Calculated properties

Task: estimate the r2SCAN-D4//ωB97X-D3(BJ) result for the gas-phase ligand-exchange reaction B(CH3)3 + SiCl(CH3)3 → BCl(CH3)2 + Si(CH3)4 (remark: not checked against measurements).
Answer: ΔH‡(298 K) relative to separated reactants on the singlet surface 177.9 kJ/mol

Q: What does r2SCAN with HSE06 band edges give for Mo on Zn's site in zinc-blende ZnS (space group F-43m) (in the growth that favours it most, with chemical potentials relative to the elements of 0 eV for Mo and -0.5 eV for Zn) (remark: an unsure finite-size correction; not checked against measurements)?
A: The formation energy at the VBM for charge state +3 is -0.06 eV.

Q: What does r2SCAN+rVV10 give for a gain peak (mostly the symmetric C-H stretch of CH3 bonded to C) in the infrared difference spectrum (after less before, reacting groups only, field normal to the surface, 20 cm-1 line width) of the step O-H* + ZnEt2 → O-ZnEt* + C2H6 on amorphous InGaZnO4 slab bearing 6.9 OH per square nanometer of surface (lateral cell size 1.2 nm²) (remark: not checked against measurements; one small patch, and a learned potential made the glass; noisy force constants; the product may have lower forms)?
A: The IR band strength gained per cell, quoted for a single line with the same peak height is 4.4 km/mol.

Q: What does harmonic transition-state theory on r2SCAN+rVV10//rev-vdW-DF2 give for the reaction Al(N(CH3)2)I2* → Al(N(CH3)2)I* + I* on Al/Cu-terminated θ-CuAl2(101) (remark: the same calculation in rev-vdW-DF2 missed its lab check on barriers)?
A: The base-10 logarithm of the forward reaction rate constant in s⁻¹ at 200 °C is 12.7, the base-10 logarithm of the forward reaction rate constant in s⁻¹ at 300 °C is 12.7, the base-10 logarithm of the forward reaction rate constant in s⁻¹ at 400 °C is 12.7, the log10 of the reverse reaction rate per site in s⁻¹ at unit coverages and 300 °C is 11.9 and the log₁₀ of the surface reaction probability per collision from the gas phase at 300 °C is 0.0.

Q: What does optB86b-vdW on r2SCAN geometries give for Fe substituting for Si in MoSi2 (space group I4/mmm) (element-rich limits at μi = μi(pure element) or where a vacancy formation energy reaches zero, other compounds neglected) (remark: not checked against measurements; may not be converged with the cell's size)?
A: The Fe impurity formation energy in the Mo-rich limit, referenced to bulk Fe is 1.31 eV and the Fe impurity formation energy in the Si-rich limit, referenced to bulk Fe is 2.00 eV.

Q: What does r2SCAN+rVV10 give for the etch step (*Si)(*SiH)Si(OH)2 + H2O(g) + NH3(g) → (*SiH)Si(OH)3 + *SiH + NH3(g) (H2O breaking the Si-Si back bond, with NH3 as the proton's relay; once the site has reacted with 1 H2O) on H/Si(110) at a coverage of one H on every top-layer Si atom (periodic slab with a lateral area of 1.25 nm²)?
A: The Δμ per cell along the outward normal (final minus initial surface, any gaseous product removed) is -0.10 e Å.

Task: estimate the PBEsol result for the band of the antisymmetric C-H stretch of CH3 bonded to Al and Ru (one mode per cell) at the reacting site after the step AlMe3 → AlMe2* + Me* on Ru(0001) + 1/4 ML O (hcp hollows, 2×2) (lateral cell size 1.0 nm²) (remark: the product may have lower forms).
Answer: ⟨d⟩ of the stretching bonds 1.108 angstrom

Q: What does HSE06 on r2SCAN+rVV10 geometries give for layered hexagonal (held flat) AlN with Mg on 18.8% of the cation sites and compensating vacancies on 6.25% of the N sites (stress-free, one quasi-random Al39Mg9N45 cell) (remark: not checked against measurements)?
A: The valence-band maximum relative to that of the wurtzite phase, aligned at the anions is 0.78 eV and the CBM offset from the wurtzite phase with alignment at the anions is 0.24 eV.

Q: What does HSE06 on r2SCAN geometries give for an O atom (bonded to 3 Ga; 2.33 Å from the defect) at an O vacancy with one H 2.8 Å away (charge -1; as H on metal; the missing O was bonded to 3 Ga; the metals nearest to the vacant site are Ga at 1.5 Å, Ga at 1.6 Å, Ga at 2.3 Å, Ga at 2.9 Å and Ga at 3.1 Å) in amorphous gallium-zinc oxide (5:1 Ga:Zn) (remark: such values missed their lab check; a learned potential made the glass; metals trap two of the electrons)?
A: The ¹⁷O quadrupolar coupling constant C_Q is 6.33 MHz.

Task: estimate the PBEsol on r2SCAN geometries result for interstitial Fe in TiB2 (space group P6/mmm) (remark: not checked against measurements; may not be converged with the cell's size).
Answer: E_sol(Fe) vs. bulk Fe 7.49 eV

Task: estimate the r2SCAN on HSE06 geometries result for Fe substituting for Ga complexed with In substituting for Ga in β-Ga2O3 (space group C2/m) (charge +1, spin 2, on the Ga site with 6 O at a mean 2.00 Å and the Ga site with 6 O at a mean 2.00 Å, about C1 symmetry, nucleus: O with 1 Fe at 1.82 Å, 1 Ga at 1.89 Å and 1 In at 2.17 Å, 1.82 Å from the atom with the most spin) (remark: the ground state is unsure; in a test radical the isotropic part was over 25% off the all-electron value).
Answer: ¹⁷O Fermi contact term -8.69 MHz and electron–nuclear dipolar coupling constant T for ¹⁷O (A∥ = A_iso + 2T) 3.89 MHz

Task: estimate the RPBE//r2SCAN+rVV10 result for the reaction O-H* + SiMeCl3 → O-SiMeCl2* + HCl (first ligand exchange) on hydroxylated monoclinic HfO2 (-111) with terminal and bridging OH densities of 2.3 and 2.3 nm⁻² respectively (periodic cell with a 1.31 nm² cross section) (remark: not checked against measurements).
Answer: reaction energy from separated reactants to separated products -0.12 eV, overall reaction energy at the most favourable site found (isolated reactants → isolated products) -0.05 eV, energy of the adsorbed products relative to the separated reactants, prior to desorption -0.07 eV and desorption energy E_des of the gaseous product -0.05 eV

Q: What does RPBE on rescaled r2SCAN geometries give for one C atom captured by the Zr monovacancy in ZrSi2 (space group Cmcm) (remark: not checked against measurements)?
A: The base-10 logarithm of the number of vacancies per host atom needed to bind half of the carbon atoms at 100 °C is -15.7, the base-10 logarithm of the number of vacancies per host atom needed to bind half of the carbon atoms at 400 °C is -9.0 and the base-10 logarithm of the number of vacancies per host atom needed to bind half of the carbon atoms at 800 °C is -5.9.

Q: What does B3LYP-D4/C-PCM with no outer waters give for aqueous [TeOF3(OH)]²⁻ (square pyramidal, singlet)?
A: The minimum tellurium-to-fluorine bond distance is 2.142 angstrom, the longest Te–F bond is 2.222 angstrom, the length of the terminal Te–oxo bond is 1.853 angstrom and the Te–OH bond length is 2.091 angstrom.

Q: What does r2SCAN+rVV10//rev-vdW-DF2 give for SiF2 adsorbed on Ir(100) (remark: the same calculation in rev-vdW-DF2 missed its lab check)?
A: The adsorption energy, with more negative values meaning stronger binding is -4.00 eV and the E_form (ref. HF(g), SiH4(g), H2(g)) is -4.86 eV.

Q: What does rev-vdW-DF2 give for dissociation of adsorbed Si2Cl6 into SiCl2SiCl3* and Cl* on Si-terminated NbSi2(10-12) bearing 6.5 CH3 per nm² (simulation cell of 1.53 nm² in the surface plane) (remark: this method missed its lab check on clean surfaces' barriers; the surface itself rearranges; the layer rearranges into a higher form than its reference, and a lower one may exist; may include a further rebuilding of the surface; no saddle, and the path may rise further)?
A: The proposed-path barrier height above the adsorbed initial state is 1.66 eV.

Q: What does HSE06 give for Au at an interstitial site in fluorite CaF2 (remark: the guest may have taken a host atom's site)?
A: The shortest Au–F bond length, q = +3 is 1.90 angstrom, the shortest Au–F bond length, q = +2 is 2.07 angstrom and the shortest Au–Ca bond length, q = -1 is 2.58 angstrom.

Q: What does r2SCAN give for an O atom (bonded to 2 In and 1 Ga; 2.92 Å from the defect) at an O vacancy (charge +2; the missing O was bonded to 1 In and 2 Ga; nearest metals Ga at 2.1 Å, Ga at 2.4 Å, Ga at 2.8 Å, In at 3.2 Å and Ga at 3.4 Å) in amorphous In-Ga oxide (In:Ga = 1:2) (remark: not checked against measurements; a learned potential made the glass; includes a lasting rearrangement of the glass; without the cell's charged background, about 0.2 eV higher per unit of positive charge; with the core hole its sign may differ)?
A: The initial-state O 1s core-level binding energy shift relative to the O average in the defect-free film is -0.05 eV and the O 1s binding energy shift without final-state effects, relative to the same atom in the absence of the defect is 0.20 eV.

Task: estimate the PBE0-D3(BJ)//ωB97X-D3(BJ) result for the gas-phase dissociative electron attachment e⁻ + NbF5(NMe3) → NbF4(NMe3)⁻ + F (remark: not checked against measurements).
Answer: Eth (thermochemical, 0 K) 4.64 eV

Q: What does DLPNO-CCSD(T)/CBS//B3LYP-D4 plus ωB97M-V/SMD solvation give for Si-C bond oxidation of the low-k SiCOH model cluster Si(OH)2F-CH3 by aqueous H2O2/F⁻ (3 additional explicit water molecules, 1 M preassociated etchant, stepwise oxidation) (remark: this method missed its lab check)?
A: The ΔG of the reactant complex vs. separated reactants (25 °C) is 7.8 kJ/mol, the G_rel of the 1st TS (Si–O formation with 2-fold H transfer, 25 °C, separated reactants as reference) is 68.0 kJ/mol, the relative Gibbs energy of the intermediate adduct (25 °C, separated reactants taken as zero) is 58.3 kJ/mol, the ΔG(TS2) relative to separated reactants at 25 °C, C–O forms, Si–C breaks, O–O breaks and H transfers is 136.4 kJ/mol and the ΔG(separated reactants → product complex) at 25 °C is -331.4 kJ/mol.

Q: What does r2SCAN give for an O atom (bonded to 2 Ga and 1 Zn; 2.94 Å from the defect) at an O vacancy (charge +2; the missing O was bonded to 2 Ga and 2 Zn; nearest metals Ga at 2.2 Å, Zn at 2.4 Å, Ga at 2.4 Å, Zn at 2.7 Å and Zn at 2.8 Å) in amorphous gallium-zinc oxide (2:1 Ga:Zn) (remark: such values missed their lab check; a learned potential made the glass)?
A: The ¹⁷O quadrupolar coupling constant C_Q is -5.59 MHz and the η (EFG) is 0.72.

Task: estimate the ωB97M-V/SMD//B3LYP-D4 with no outer waters result for the aqueous conversion of [Sc(C2H7O7P2)(H2O)6]²⁺ (square antiprismatic, singlet, ligand bound by 2 phosphoryl O, protonated at alcohol O and phosphoryl O ×3) to [Sc(C2H7O7P2)(H2O)7]²⁺ (square antiprismatic, singlet, ligand bound by 1 phosphoryl O, protonated at alcohol O and phosphoryl O ×3) (balanced by liquid water; ligand, in any protonation state: 1-hydroxyethane-1,1-diphosphonate) (remark: not checked against measurements).
Answer: ΔG°(25 °C) 21.9 kJ/mol

Q: What does PBEsol on HSE06 geometries give for Ni substituting for Si in 3C-SiC (3C polytype, charge -1, spin 3/2, about Td symmetry, nucleus: Si with 4 C at 1.88 to 1.89 Å, 6.16 Å from the atom with the most spin, mean of 12 alike)?
A: The local spin population from Voronoi analysis is 0.003 electrons.

Task: estimate the r2SCAN result for an In atom (bonded to 5 O; 3.15 Å from the defect) at an O vacancy holding two H (charge 0; as two H on metals; the missing O was bonded to 2 In and 1 Ga; nearest metals In at 1.8 Å, In at 2.1 Å, Ga at 2.9 Å, In at 3.2 Å and In at 3.5 Å) in In-Ga-Zn oxide (amorphous, 10:1:1 metal atomic ratio) (remark: not checked against measurements; a learned potential made the glass; with the core hole its sign may differ).
Answer: initial-state In 1s core-level binding energy shift relative to the In average in the defect-free film 0.19 eV and In 1s binding energy shift without final-state effects, relative to the same atom in the absence of the defect -0.05 eV

Q: What does ωB97X-D3(BJ) give for an intermediate of the gas-phase ligand exchange Mo(CH2CHCH2)Cp(CO)2 + Al(CH3)2Cl → MoCpCl(CO)2 + Al(CH2CHCH2)(CH3)2 (singlet, with both the old and the new bonds)?
A: The distance between the Al and C atoms that become bonded in the reaction is 2.07 angstrom and the Al-C Mayer bond order (bond formed by the reaction) is 0.79.

Q: What does HSE06 give for tetragonal HfO2:Al,W (P42/nmc, 6.25% Al and 3.12% W relative to all cations) (zero stress, one Hf29Al2WO64 special quasirandom structure (SQS)) (remark: the same calculation in r2SCAN+rVV10 missed its lab check; the tetragonal cell is distorted, and is tetragonal only on average)?
A: The average low-frequency dielectric constant at constant strain is 22.2, the smallest principal component of the clamped static dielectric tensor is 16.1, the intermediate principal value of the clamped static dielectric tensor is 23.9 and the maximum principal value of the clamped static dielectric tensor (constant strain) is 26.5.

Task: estimate the ωB97M-V/SMD//B3LYP-D4 result for Ti–O bond cleavage in the titanium silicate cluster model Ti(OH)3–OSi(OH)3 by HF with H3O⁺ in aqueous solution (explicit solvation by 3 extra waters, 1 molar etchant in preassociated form, bond from metal to entering group formed first) (remark: this method missed its lab check; the metal has fewer neighbors than in many solids, so may react far more easily than its film; the metal may hold too few waters; ωB97M-V's barriers on metals are below measured ones; forms with a further bridge, which can be much lower, were left out).
Answer: maximum Gibbs energy rise from the reactants or any minimum to a later transition state at 25 °C 38.1 kJ/mol and log10 of the Eyring rate constant per bond (s⁻¹) at 25 °C and 1 M preassociated etchant 6.1

Task: estimate the result of a mean-field microkinetic model on optB88-vdW//rev-vdW-DF2 (worse than guessing on published processes) for thermal ALD of TiSi2 on Si-terminated C49-TiSi2(021) (axes a < c < b) from Ti(CH3)2Cp2, then Si2H6 (doses: 10 Pa for 2 s then 100 Pa for 10 s, with 5 s purges) (remark: this model missed its lab check; the model has no sink for the precursor's carbon, so any that stays limits growth; no growth of TiSi2, with solid SiC favoured; that may be false, as this functional puts deposition too far uphill).
Answer: net growth per cycle of silicon at a deposition temperature of 100 °C 0.00 atoms/nm², net growth per cycle of titanium at a deposition temperature of 100 °C 0.00 atoms/nm², net growth per cycle of silicon at a deposition temperature of 200 °C 0.00 atoms/nm², net growth per cycle of titanium at a deposition temperature of 200 °C 0.00 atoms/nm², net growth per cycle of silicon at a deposition temperature of 300 °C 0.00 atoms/nm² and net growth per cycle of titanium at a deposition temperature of 300 °C 0.00 atoms/nm²

Task: estimate the transition-state theory on rev-vdW-DF2//r2SCAN+rVV10 result for the etch step (*O)3SiH + H2O(g) → (*O)2SiH(OH) + *OH (H2O breaking the Si-O back bond) on α-cristobalite SiO2 (101) slab, Si-H coverage 4.9 nm⁻² (periodic slab with a lateral area of 1.63 nm²) (remark: r2SCAN+rVV10 missed its lab check on barriers).
Answer: log₁₀ of the barrier-crossing rate (s⁻¹ per free site) from the gas phase at 25 °C and 1 Torr -16.8, log₁₀ of the barrier-crossing rate (s⁻¹ per free site) from the gas phase at 250 °C and 1 Torr -8.7, log₁₀ of the barrier-crossing rate (s⁻¹ per free site) from the gas phase at 600 °C and 1 Torr -4.2, log10(k/s⁻¹) for barrier crossing from the adsorbed state at 25 °C -10.2 and log10(k/s⁻¹) for barrier crossing from the adsorbed state at 250 °C -1.0

Task: estimate the r2SCAN result for an O atom (bonded to 1 Ga and 2 Zn; 2.85 Å from the defect) at an O vacancy (charge +2; the missing O was bonded to 2 In, 1 Ga and 1 Zn; nearest metals In at 2.0 Å, Ga at 2.1 Å, In at 2.6 Å, Zn at 2.8 Å and Zn at 3.2 Å) in amorphous In-Ga-Zn oxide (In:Ga:Zn = 3:1:2) (remark: such values missed their lab check; a learned potential made the glass; includes a lasting rearrangement of the glass).
Answer: ¹⁷O quadrupolar coupling constant C_Q 4.25 MHz and η (EFG) 0.39

Task: estimate the TASK on r2SCAN geometries result for P6_3mc ZnO with a substitutional Nb_Zn concentration of 5.9×10²⁰ cm⁻³ (1.39% of Zn sites) (dopants neutral and periodically arranged, cell fixed at undoped r2SCAN, Wyckoff site symmetry m, no SOC) (remark: not checked against measurements; another form is close in energy, and other methods may prefer it).
Answer: Fermi level referenced to the CBM in the charged, jellium-compensated undoped cell with as many conduction electrons 1.149 eV

Task: estimate the r2SCAN result for HfSi2 (space group Cmcm) (C49 structure, axes c < a < b, in tension along [010], other stresses relaxed).
Answer: [100] lateral strain at a longitudinal tensile strain of 30% -8.1 %